First-principles data

formula; system; method; remark; ΔG‡ at 80 °C (maximum rise in G from the reactants or any prior minimum) [kJ/mol]; log10 of the Eyring rate constant per bond (s⁻¹) at 80 °C and 1 M etchant
aqueous W-O scission with NH3 as the etching species (WO2(OH)-OWO2OH cluster for WO3); pathway with the entering group first bound to the metal, at 1 M etchant with 3 more explicit waters; ωB97M-V/SMD//B3LYP-D4; "this method missed its lab check; the change with temperature is unreliable; the metal has fewer neighbors than in many solids, so may react far more easily than its film; the metal may hold too few waters; ωB97M-V's barriers on metals are below measured ones; forms with a further bridge, which can be much lower, were left out"; 53.1; 5.0